Computed values

According to PBEsol on HSE06 geometries, carbon substituting for aluminum in α-Al2O3 (+2 charge state, S = 1/2, symmetry close to C1) has a combined contribution of all aluminum atoms to the net spin magnetisation of -0.01 electrons, a combined contribution of all carbon atoms to the net spin magnetisation of 0.00 electrons and a combined contribution of all oxygen atoms to the net spin magnetisation of 1.01 electrons.

According to PBEsol on HSE06 geometries, aluminum substituting for silicon in α-quartz O2Si (0 charge state, S = 1/2, symmetry close to C1) (remark: HSE06, which gave the structure, may spread the hole too far) has a combined contribution of all aluminum atoms to the net spin magnetisation of -0.01 electrons, a combined contribution of all oxygen atoms to the net spin magnetisation of 1.02 electrons and a combined contribution of all silicon atoms to the net spin magnetisation of -0.01 electrons.

According to HSE, interstitial O in wurtzite AlN (P63mc) (charge -1, spin 1/2, about Cs symmetry) (remark: this charge is never the stable one) has a combined contribution of all aluminum atoms to the net spin magnetisation of 0.03 electrons, a combined contribution of all nitrogen atoms to the net spin magnetisation of 0.73 electrons and a combined contribution of all oxygen atoms to the net spin magnetisation of 0.24 electrons.

At the DD-PBE0 on HSE06 geometries level, the aluminum-nitrogen pair (Al_Ga–N_i) in GaN (charge q = +1, electron spin 1, symmetry ≈ Cs) shows a combined contribution of all aluminum atoms to the net spin magnetisation of 0.04 electrons, a combined contribution of all gallium atoms to the net spin magnetisation of 0.12 electrons and a combined contribution of all nitrogen atoms to the net spin magnetisation of 1.84 electrons.

At the DD-PBE0 on HSE06 geometries level, the aluminum-fluorine pair (Al_Ga–F_i) in GaInO4Zn (P2/m) (Ga/Zn order: rows, net charge: 0, spin: 1/2, symmetry: ~C1) shows a combined contribution of all aluminum atoms to the net spin magnetisation of 0.00 electrons, a combined contribution of all fluorine atoms to the net spin magnetisation of 0.04 electrons, a combined contribution of all gallium atoms to the net spin magnetisation of -0.01 electrons, a combined contribution of all indium atoms to the net spin magnetisation of 0.00 electrons, a combined contribution of all oxygen atoms to the net spin magnetisation of 0.97 electrons and a combined contribution of all zinc atoms to the net spin magnetisation of 0.01 electrons.